{"compound": "ordered SbTe₀.₅Se₀.₅", "space_group": "P3m1, No. 156", "system": "sulfur-on-selenium substitution (SSe) (site 1 of 3), 1 in 12", "method": "PBE+D3(BJ)", "lattice constant a [Å]": 4.188, "lattice constant c [Å]": 22.76, "mean distance from the doped site to its 3 nearest neighbours [Å]": 2.728, "change in volume per atom [%]": -0.429}
{"compound": "SnSiTe", "space_group": "P4/nmm, No. 129", "system": "selenium-on-tellurium substitution (SeTe), 1 in 8", "method": "r2SCAN+rVV10+SOC", "density of states within about 0.4 eV of the Fermi level [states/eV per atom]": 0.367}